DFT results

We ran RPBE//rev-vdW-DF2 on adsorbed SiH3CH3 on the Si-terminated CoSi2(111) slab with a preadsorbed iPr-amd coverage of 1.3 nm⁻² (1.49 nm² cell, iPr-amd: N,N'-diisopropylacetamidinate) (remark: the same calculation in rev-vdW-DF2 missed its lab check on clean surfaces; the clean surface's cell may differ in width) and found that its E_ads − E_ads(clean surface), positive if weaker is 0.03 eV.
When SiH2Cl2 adsorbed on the Si-terminated TaSi2(10-12) surface pre-covered by 6.5 I nm⁻² (periodic surface cell of 1.53 square nanometres) is calculated with RPBE//rev-vdW-DF2 (remark: the same calculation in rev-vdW-DF2 missed its lab check on clean surfaces; the surface itself rearranges; an adsorbed state may be short-lived; it may split as it lands; the search may have missed a lower arrangement of the layer; it binds differently on the clean surface), the E_ads − E_ads(clean surface), positive if weaker is 0.08 eV.